r2SCAN+rVV10 run on Tl2(SeO3)3 (space group P21/c) finished: electron effective mass m* (in-plane) = 1.5 m_e, electron DOS mass m_de = 3.0 m_e, N_c at 300 K = 1.3e+20 cm^-3, spacing of the two lowest CBs = 0.00 eV, effective mass of a hole (m*_h) = 18 m_e, in-plane hole effective mass = 18 m_e
r2SCAN+U+rVV10 run on Tl2MnI2Br2 (space group C2/m, monoclinic) finished: electron effective mass m* (in-plane) = 0.73 m_e, electron DOS mass m_de = 1.5 m_e, N_c at 300 K = 4.7e+19 cm^-3, ΔE to next CB (same spin) = 0.18 eV, effective mass of a hole (m*_h) = 0.78 m_e, in-plane hole effective mass = 0.79 m_e
r2SCAN+rVV10 run on C6H14Ge3N2O6 (space group P2_12_12, orthorhombic) finished: electron effective mass m* (in-plane) = 0.65 m_e, electron DOS mass m_de = 1.3 m_e, N_c at 300 K = 3.8e+19 cm^-3, spacing of the two lowest CBs = 0.21 eV, effective mass of a hole (m*_h) = 9.6 m_e, in-plane hole effective mass = 6.5 m_e
r2SCAN+rVV10 run on Ge2O3(SO4) (space group Pmn21) finished: electron effective mass m* (in-plane) = 0.47 m_e, electron DOS mass m_de = 0.57 m_e, N_c at 300 K = 1.1e+19 cm^-3, spacing of the two lowest CBs = 1.74 eV, effective mass of a hole (m*_h) = 21 m_e, in-plane hole effective mass = 25 m_e
r2SCAN+rVV10 run on InRhF6 (space group C2/m, monoclinic) finished: electron effective mass m* (in-plane) = 1.6 m_e, electron DOS mass m_de = 5.3 m_e, N_c at 300 K = 3.1e+20 cm^-3, spacing of the two lowest CBs = 0.25 eV, effective mass of a hole (m*_h) = 11 m_e, in-plane hole effective mass = 7.8 m_e
r2SCAN+U+rVV10 run on AgFe2Br6Cl2 (space group P-1, triclinic) finished: electron effective mass m* (in-plane) = 26 m_e, electron DOS mass m_de = 9.7 m_e, N_c at 300 K = 7.6e+20 cm^-3, ΔE to next CB (same spin) = 1.38 eV, effective mass of a hole (m*_h) = 3.7 m_e, in-plane hole effective mass = 2.5 m_e
r2SCAN+rVV10 run on Bi2InS4Cl (space group C2/m, monoclinic) finished: electron effective mass m* (in-plane) = 0.28 m_e, electron DOS mass m_de = 0.46 m_e, N_c at 300 K = 8e+18 cm^-3, spacing of the two lowest CBs = 0.78 eV, effective mass of a hole (m*_h) = 0.78 m_e, in-plane hole effective mass = 0.67 m_e
r2SCAN+rVV10 run on Pb2(AsF6)(HF2)F2 (space group P-1) finished: electron effective mass m* (in-plane) = 1.9 m_e, electron DOS mass m_de = 3.8 m_e, N_c at 300 K = 1.8e+20 cm^-3, spacing of the two lowest CBs = 1.36 eV, effective mass of a hole (m*_h) = 3.2 m_e, in-plane hole effective mass = 2.8 m_e
r2SCAN+rVV10 run on GaSiSe (space group R-3m, rhombohedral) finished: electron effective mass m* (in-plane) = 0.21 m_e, electron DOS mass m_de = 0.23 m_e, N_c at 300 K = 2.7e+18 cm^-3, spacing of the two lowest CBs = 0.45 eV, effective mass of a hole (m*_h) = 0.30 m_e, density of states effective mass of holes = 0.55 m_e
r2SCAN+rVV10 run on AgNb2PS10 (space group C2/c, monoclinic) finished: electron effective mass m* (in-plane) = 0.92 m_e, electron DOS mass m_de = 2.0 m_e, N_c at 300 K = 7.3e+19 cm^-3, spacing of the two lowest CBs = 0.07 eV, effective mass of a hole (m*_h) = 12 m_e, in-plane hole effective mass = 9.8 m_e
r2SCAN+rVV10 run on Bi2AsS2 (space group C2/m, monoclinic) finished: electron effective mass m* (in-plane) = 1.0 m_e, electron DOS mass m_de = 0.64 m_e, N_c at 300 K = 1.3e+19 cm^-3, spacing of the two lowest CBs = 0.09 eV, effective mass of a hole (m*_h) = 0.30 m_e, in-plane hole effective mass = 0.43 m_e
r2SCAN+rVV10 run on potassium phthalimide (space group P2_1/c, monoclinic) finished: electron effective mass m* (in-plane) = 5.1 m_e, electron DOS mass m_de = 6.6 m_e, N_c at 300 K = 4.2e+20 cm^-3, spacing of the two lowest CBs = 0.00 eV, effective mass of a hole (m*_h) = 7.1 m_e, in-plane hole effective mass = 5.9 m_e
r2SCAN+rVV10 run on PuSe2I2 (space group P-1, triclinic) finished: electron effective mass m* (in-plane) = 19 m_e, electron DOS mass m_de = 15 m_e, N_c at 300 K = 1.4e+21 cm^-3, ΔE to next CB (same spin) = 0.01 eV, effective mass of a hole (m*_h) = 9.3 m_e, in-plane hole effective mass = 7.8 m_e
r2SCAN+rVV10 run on FeOCl-type zirconium nitride iodide finished: electron effective mass m* (in-plane) = 0.31 m_e, electron DOS mass m_de = 1.2 m_e, N_c at 300 K = 3.5e+19 cm^-3, spacing of the two lowest CBs = 1.66 eV, effective mass of a hole (m*_h) = 0.45 m_e, in-plane hole effective mass = 0.34 m_e
r2SCAN+rVV10 run on Zn3(TeO3)2Cl2 (space group C2/m, monoclinic) finished: electron effective mass m* (in-plane) = 0.80 m_e, electron DOS mass m_de = 1.3 m_e, N_c at 300 K = 3.9e+19 cm^-3, spacing of the two lowest CBs = 0.80 eV, effective mass of a hole (m*_h) = 1.9 m_e, in-plane hole effective mass = 1.4 m_e
r2SCAN+rVV10 run on CuP4S3Br (space group P-1) finished: electron effective mass m* (in-plane) = 2.8 m_e, electron DOS mass m_de = 3.9 m_e, N_c at 300 K = 2e+20 cm^-3, spacing of the two lowest CBs = 0.00 eV, effective mass of a hole (m*_h) = 2.1 m_e, in-plane hole effective mass = 1.4 m_e